| Formula | System | Method | Remark | log10 of the reactive sticking probability at 300 °C, assuming no blocking by the layer |
|---|---|---|---|---|
| dissociation step O2(a) → 2 O(a) on Ru(0001) bearing an adlayer of 1.9 EtCp per square nanometre | simulation cell of 1.59 nm² in the surface plane | harmonic transition-state theory on optB88-vdW//rev-vdW-DF2 | the same calculation in rev-vdW-DF2 missed its lab check on clean surfaces' barriers; any barrier to entering the layer is left out; no saddle, as the path falls straight to the products | 0.0 |